First-principles data

compound; system; theory; result
exchange reaction RhH2Cl(g) + SiH4(g) → RhH3(g) + SiH3Cl(g); -; ωB97X-D3(BJ); "Rh-Cl distance (reacting bond in the first reactant) 2.18 Å; Rh-Cl Mayer bond order (reacting bond in the first reactant) 1.04; Hirshfeld charge on the Rh in the first reactant 0.34 e; Si-H distance (reacting bond in the second reactant) 1.48 Å; Si-H Mayer bond order (reacting bond in the second reactant) 0.96; Hirshfeld charge on the Si in the second reactant 0.29 e"
complex of RhCl2I with SiH2ClI formed when RhCl3 and SiH2I2 exchange ligands in the gas phase; singlet state; ωB97X-D3(BJ); "Rh-Cl distance (bond that the reaction breaks) 3.85 Å; Rh-Cl Mayer bond order (bond that the reaction breaks) 0.02; Si-I distance (bond that the reaction breaks) 4.27 Å; Si-I Mayer bond order (bond that the reaction breaks) 0.00; Rh-I distance (bond that the reaction forms) 2.53 Å; Rh-I Mayer bond order (bond that the reaction forms) 1.06"